Q: What does r²SCAN give for YNi6Ga6 (space group Immm)?
A: The resistivity times mean free path along worst axis is 22.8 ×10⁻¹⁶ Ω m² and the spin polarisation of current is 6 %.

Q: What does r²SCAN give for LaAuGa4 (space group P21/m)?
A: The resistivity times mean free path along worst axis is 20.5 ×10⁻¹⁶ Ω m².

Task: estimate the r2SCAN+rVV10 result for ScTe5 (space group Cm, No. 8).
Answer: resistivity times mean free path along worst axis 226 ×10⁻¹⁶ Ω m²

Q: What does r²SCAN give for GaPtRh6 (space group C2/m, No. 12)?
A: The resistivity times mean free path along worst axis is 12.9 ×10⁻¹⁶ Ω m².